First-principles data

## CsKCa2As2 (P4mm)
HSE06 results
onset of the high-absorption region (α ≥ 10/μm): 2.847 eV
optical reflectance for 589 nm light: 21.10 %
real part of the complex refractive index at 589 nm: 2.699
imaginary refractive index (589 nm): 0.003
real part of the complex refractive index at 193 nm: 1.050
imaginary refractive index (193 nm): 1.329

## monoclinic rubidium lithium lead sulfide RbLiPb2S3 (Cm, monoclinic)
PET-MAD-S 1.6 (machine-learned potential) results
remark: doubtful: it relaxed to a cell whose proportions differ from the given one's by over 8%
lowest zone-center optical phonon frequency (negative if imaginary): 39.16 cm⁻¹

## beta-BaB2O4, +2% strain along [0001], no Poisson relaxation
r²SCAN results
mean NN distance: 1.533 Å
minimum distance from O to its nearest neighbors: 1.318 Å
longest O–neighbour distance in the first coordination sphere: 1.415 Å

## tetragonal BeMgSi2As4 (I-4, tetragonal), -2% biaxial strain parallel to (001)
HSE06 results
calculated minimum direct energy gap: 1.813 eV
reciprocal of the direction-averaged inverse hole effective mass: 0.270 mₑ
strain energy: 6.483 meV atom⁻¹
average in-plane stress (tensile positive): -2.497 GPa

## orthorhombic gadolinium cobalt lead silicide GdCoPbSi2 (Aem2, orthorhombic), at 2.5 GPa
HSE06 results
V/N: 18.3 Å3/atom

## monoclinic Y2Ni2Ga3 intermetallic (C2/m, monoclinic)
GAM results
near-Fermi-level density of states (DOS, window half-width ≈ 0.2 eV): 0.677 states/eV per atom

## tetragonal Ir5Sn2 intermetallic (P4/mmm, tetragonal)
HSE06 results
V/N: 16.8 Å3/atom

## trigonal Sn4TiS4Se6 (P3m1, trigonal)
rev-vdW-DF2 results
median energy of optical transitions: 3.126 eV
reciprocal of the direction-averaged inverse hole effective mass: 0.703 mₑ

## trigonal NbSi7C8 (P3m1, trigonal)
OFR2 results
optical reflectance for 589 nm light: 28.80 %
real part of the complex refractive index at 589 nm: 3.292
imaginary refractive index (589 nm): 0.265
real part of the complex refractive index at 193 nm: 3.639
imaginary refractive index (193 nm): 1.799

## monoclinic TaTiNbMo3 intermetallic (P21/m, monoclinic)
PET-MAD-S 1.6 (machine-learned potential) results
aggregate shear-wave velocity VS: 2.522 km/s
elastic Debye temperature θD: 329.2 K

## tetragonal Y5CoPd4 intermetallic (P4/mmm, tetragonal)
HSE06 results
remark: doubtful: it includes the strain energy of another functional's geometry
heat of formation: -0.89 eV atom⁻¹

## Sr2In6Pb (P-3m1)
PBEsol results
heat of formation: -0.32 eV atom⁻¹